{"compound": "Mg2La3Cd", "space_group": "Amm2", "method": "PET-OMat-S (machine-learned potential)", "remark": "doubtful: the cell and its end members may not have kept one structure", "mixing energy relative to MgLa2 and MgCd2 in the I4/mmm structure [meV per atom]": -53.20}